DFT results

formula; space group; method; Θ_D (elastic) [K]
NbPdS2; #187; GGA-PBEsol; 365.6
Hf3TiSn2; Fmm2; GGA-PBEsol; 293.3
Mg2CuGaS4; #121; GGA-PBEsol; 337.8
CsK3H4; #139; DFT-LDA; 234.5
HgZn7S8; #156; GGA-PBEsol; 314.5
W6MoRh; #65; HSE06 hybrid DFT; 371.4
VP2; C2/m; GGA-PBEsol; 733.8
V2PtC; #160; HSE06 hybrid DFT; 501.5